vacuum-separated HfO$_{2}$ (010) slab containing 6 cation planes and constructed from the non-centrosymmetric orthorhombic structure (space group Pca2_1), polar c axis, coverage of 2 H$_{2}$O per 26 Å² on each face by r2SCAN+rVV10 (remark: not checked against measurements; the bare film is only metastable; sensitive to the arrangement of H) -> ΔIP vs. bare film (bulk VBM reference, mean of both surfaces) -0.59 eV
vacuum-separated Hf$_{0.5}$Zr$_{0.5}$O$_{2}$ (011) slab containing 8 cation planes and constructed from the non-centrosymmetric orthorhombic structure (space group Pca2_1), polarization along the c axis, alternating Hf/Zr layers, OH⁻ added to the positive side and H⁺ to the negative side, 2 of each per 37 Å² surface cell by one-shot HSE06 on r2SCAN+rVV10 orbitals and geometries (remark: not checked against measurements; the bare film is only metastable; it may have no barrier to the lower form; sensitive to the arrangement of H; only metastable) -> ΔIP vs. bare film (bulk VBM reference, mean of both surfaces) -0.56 eV
m-ZrO$_{2}$ (001) slab in vacuum (P21/c, 6 cation layers), surface loading of 3 H$_{2}$O for every 27 Å² of each face by one-shot HSE06 on r2SCAN+rVV10 orbitals and geometries (remark: not checked against measurements; sensitive to the arrangement of H) -> ΔIP vs. bare film (bulk VBM reference, mean of both surfaces) -1.51 eV
(110) slab in vacuum with 10 cation layers cleaved from bulk rock-salt GaN (space group Fm-3m), 2×2 supercell, 5 H$_{2}$O adsorbed on each surface per 50 Å² cell by r2SCAN+rVV10 (remark: not checked against measurements; the bare film is only metastable; sensitive to the arrangement of H) -> ΔIP vs. bare film (bulk VBM reference, mean of both surfaces) -1.78 eV